Calculated properties

Formula; Method; Remark; Adsorption energy vs. the gas-phase atom in the incorporated or restructured geometry [eV]
a single Sn adatom on Si(100)-(2×1), with one Cl on each dimer atom; r2SCAN+rVV10; "this method missed its lab check on metal adatoms; one such structure, met by chance"; -2.325